DFT results

Crystal & Space group & Case & Functional & Remark & Result \\
\hline
rock-salt TiC & Fm-3m & Si on Ti's site & GGA-PBEsol & not checked against measurements & hydrostatic strain-induced shift in formation energy at ΔV/V = -1.5% -70 meV; hydrostatic strain-induced shift in formation energy at ΔV/V = +1.5% 66 meV; formation energy relative to the unstrained crystal at -2% biaxial strain in the (001) plane -182 meV; formation energy relative to the unstrained crystal at +2% biaxial strain in the (001) plane 95 meV; change in defect formation energy at -1% strain under uniaxial stress along [100] -35 meV; change in defect formation energy at +1% strain under uniaxial stress along [100] 23 meV \\
monoclinic hafnium oxide & - & Fe dopant on a Hf site (Fe_Hf), lowest-energy structure taken separately for each charge & HSE & the spin is unsure; the supercell may bias an open shell's anisotropy; not checked against measurements & hydrostatic strain-induced shift in formation energy for charge state q = 0 at ΔV/V = -1.5% -59 meV; hydrostatic strain-induced shift in formation energy for charge state q = 0 at ΔV/V = +1.5% 54 meV; formation enthalpy change of the defect in charge state 0 with -2% equibiaxial strain in the (001) plane -284 meV; formation enthalpy change of the defect in charge state 0 with +2% equibiaxial strain in the (001) plane 160 meV; formation energy change ΔE_form of the defect in charge state 0 (uniaxial stress ∥ [100], -1% strain) -21 meV; formation energy change ΔE_form of the defect in charge state 0 (uniaxial stress ∥ [100], +1% strain) 20 meV \\
rocksalt magnesium oxide & - & Pb dopant on a Mg site (Pb_Mg), lowest-energy structure taken separately for each charge & HSE & not checked against measurements & hydrostatic strain-induced shift in formation energy for charge state q = +2 at ΔV/V = -1.5%, with E_F at the valence band maximum 204 meV; hydrostatic strain-induced shift in formation energy for charge state q = +2 at ΔV/V = +1.5%, with E_F at the valence band maximum -196 meV; ΔE_form (-2% biaxial strain, (001) plane, q = +2, E_F at VBM) 497 meV; ΔE_form (+2% biaxial strain, (001) plane, q = +2, E_F at VBM) -284 meV; change in defect formation energy at -1% strain under uniaxial stress along [110], charge state +2, Fermi level at the VBM 154 meV; change in defect formation energy at +1% strain under uniaxial stress along [110], charge state +2, Fermi level at the VBM 5 meV \\
β-silicon nitride & - & interstitial C (Cᵢ), lowest-energy structure taken separately for each charge & HSE & not checked against measurements & hydrostatic strain-induced shift in formation energy for charge state q = -2 at ΔV/V = -1.5%, with E_F at the valence band maximum 185 meV; hydrostatic strain-induced shift in formation energy for charge state q = -2 at ΔV/V = +1.5%, with E_F at the valence band maximum -190 meV; ΔE_form (-2% biaxial strain, (001) plane, q = -2, E_F at VBM) 168 meV; ΔE_form (+2% biaxial strain, (001) plane, q = -2, E_F at VBM) -212 meV; formation energy at -1% strain under [100] uniaxial stress relative to the unstrained crystal, charge state -2, energetically most favourable orientation, Fermi level at the valence band maximum -86 meV; formation energy at +1% strain under [100] uniaxial stress relative to the unstrained crystal, charge state -2, energetically most favourable orientation, Fermi level at the valence band maximum -184 meV \\
monoclinic zirconia & - & Si-vacancy pair (Si_Zr–V_O), lowest-energy structure taken separately for each charge & HSE & the supercell may bias an open shell's anisotropy; not checked against measurements & hydrostatic strain-induced shift in formation energy for charge state q = -1 at ΔV/V = -1.5%, with E_F at the valence band maximum 60 meV; hydrostatic strain-induced shift in formation energy for charge state q = -1 at ΔV/V = +1.5%, with E_F at the valence band maximum -44 meV; ΔE_form (-2% biaxial strain, (001) plane, q = -1, E_F at VBM) 77 meV; ΔE_form (+2% biaxial strain, (001) plane, q = -1, E_F at VBM) -162 meV; change in defect formation energy at -1% strain under uniaxial stress along [100], charge state -1, Fermi level at the VBM 78 meV; change in defect formation energy at +1% strain under uniaxial stress along [100], charge state -1, Fermi level at the VBM -80 meV \\
anatase titanium dioxide & - & F-vacancy pair (F_O–V_Ti), lowest-energy structure taken separately for each charge & HSE & not checked against measurements & hydrostatic strain-induced shift in formation energy for charge state q = -3 at ΔV/V = -1.5%, with E_F at the valence band maximum 44 meV; ΔE_form (-2% biaxial strain, (001) plane, q = -3, E_F at VBM) 568 meV; formation energy at -1% strain under [100] uniaxial stress relative to the unstrained crystal, charge state -3, energetically most favourable orientation, Fermi level at the valence band maximum 119 meV \\
Si2N2O & Cmc21 & Zn on Si's site, in its lowest form at each charge & HSE & the supercell may bias an open shell's anisotropy; not checked against measurements & hydrostatic strain-induced shift in formation energy for charge state q = 0 at ΔV/V = -1.5% 111 meV; hydrostatic strain-induced shift in formation energy for charge state q = 0 at ΔV/V = +1.5% -131 meV; formation enthalpy change of the defect in charge state 0 with -2% equibiaxial strain in the (001) plane 175 meV; formation enthalpy change of the defect in charge state 0 with +2% equibiaxial strain in the (001) plane -349 meV; formation energy change ΔE_form of the defect in charge state 0 (uniaxial stress ∥ [100], -1% strain) 70 meV; formation energy change ΔE_form of the defect in charge state 0 (uniaxial stress ∥ [100], +1% strain) -88 meV \\
wurtzite aluminum nitride & P6₃mc & Ge-H pair (Ge_Al–Hᵢ), lowest-energy structure taken separately for each charge & HSE & not checked against measurements & hydrostatic strain-induced shift in formation energy for charge state q = 0 at ΔV/V = -1.5% 76 meV; hydrostatic strain-induced shift in formation energy for charge state q = 0 at ΔV/V = +1.5% -74 meV; formation enthalpy change of the defect in charge state 0 with -2% equibiaxial strain in the (001) plane 13 meV; formation enthalpy change of the defect in charge state 0 with +2% equibiaxial strain in the (001) plane -20 meV; ΔE_form (-1% strain, uniaxial stress ∥ [100], q = 0, most stable orientation) 3 meV; ΔE_form (+1% strain, uniaxial stress ∥ [100], q = 0, most stable orientation) -5 meV \\
diamond-cubic germanium & Fd3̄m & substitutional Y (Y_Ge), lowest-energy structure taken separately for each charge & HSE & - & hydrostatic strain-induced shift in formation energy for charge state q = +1 at ΔV/V = -1.5%, with E_F at the valence band maximum 90 meV; hydrostatic strain-induced shift in formation energy for charge state q = +1 at ΔV/V = +1.5%, with E_F at the valence band maximum -99 meV; formation energy at -1% strain under [110] uniaxial stress relative to the unstrained crystal, charge state +1, energetically most favourable orientation, Fermi level at the valence band maximum 30 meV; formation energy at +1% strain under [110] uniaxial stress relative to the unstrained crystal, charge state +1, energetically most favourable orientation, Fermi level at the valence band maximum -62 meV \\
cubic zirconium nitride & - & vanadium dopant on a Zr site & GGA-PBEsol & not checked against measurements & hydrostatic strain-induced shift in formation energy at ΔV/V = -1.5% -135 meV; hydrostatic strain-induced shift in formation energy at ΔV/V = +1.5% 126 meV; formation energy relative to the unstrained crystal at -2% biaxial strain in the (001) plane -330 meV; formation energy relative to the unstrained crystal at +2% biaxial strain in the (001) plane 238 meV; change in defect formation energy at -1% strain under uniaxial stress along [100] -64 meV; change in defect formation energy at +1% strain under uniaxial stress along [100] 53 meV \\
B2 nickel monoaluminide & - & Ni antisite on the Al site (Ni_Al) & GGA-PBEsol & not checked against measurements & hydrostatic strain-induced shift in formation energy at ΔV/V = -1.5% -52 meV; hydrostatic strain-induced shift in formation energy at ΔV/V = +1.5% 50 meV; formation energy relative to the unstrained crystal at -2% biaxial strain in the (001) plane -101 meV; formation energy relative to the unstrained crystal at +2% biaxial strain in the (001) plane 3 meV; change in defect formation energy at -1% strain under uniaxial stress along [100] -12 meV; change in defect formation energy at +1% strain under uniaxial stress along [100] 3 meV \\
alpha-Al2O3 & R-3c & Si on Al's site next to interstitial H, in its lowest form at each charge & HSE & the pair may not be bound; not checked against measurements & hydrostatic strain-induced shift in formation energy for charge state q = +2 at ΔV/V = -1.5%, with E_F at the valence band maximum 34 meV; hydrostatic strain-induced shift in formation energy for charge state q = +2 at ΔV/V = +1.5%, with E_F at the valence band maximum -34 meV; ΔE_form (-2% biaxial strain, (001) plane, q = +2, E_F at VBM) 140 meV; ΔE_form (+2% biaxial strain, (001) plane, q = +2, E_F at VBM) 274 meV; formation energy at -1% strain under [100] uniaxial stress relative to the unstrained crystal, charge state +2, energetically most favourable orientation, Fermi level at the valence band maximum 8 meV; formation energy at +1% strain under [100] uniaxial stress relative to the unstrained crystal, charge state +2, energetically most favourable orientation, Fermi level at the valence band maximum 19 meV \\